Simulation summary

When an O-for-N substitution next to a Si-for-B substitution in h-boron nitride (at the measured lattice, charge -1, spin 1/2, about C1 symmetry, nucleus: B with 3 N at 1.43 to 1.46 Å, 2.98 Å from the atom with the most spin) is calculated with PBEsol on HSE06 geometries (remark: this charge is never the stable one), the isotropic ¹¹B hyperfine coupling a is 1.33 MHz, the axial ¹¹B hyperfine coupling b (A∥ = a + 2b) is 2.51 MHz, the quadrupole coupling eQVzz/h of ¹¹B is 3.31 MHz and the net spin on the atom (in its Voronoi cell) is 0.052 electrons.